Crystal; Symmetry; Theory; Result
Ga4Ni5Nb; No. 164; r²SCAN; ΔEf -0.37 eV atom⁻¹
monoclinic sodium antimony disulfide; -; r2SCAN+rVV10; "highest hole effective mass in any crystal direction 0.84 m₀; VB1–VB2 splitting at the VBM 0.90 eV; closest approach in energy of the next band to the lowest conduction band in the vicinity of the CBM 0.00 eV; closest approach in energy of the top valence band to the next lower band around the VBM 0.82 eV"